Calculated properties

ordered ZrS1.5Te0.5 (space group P3m1)
functional: vdW-DF-C09
calculated bandgap energy: 0.00 eV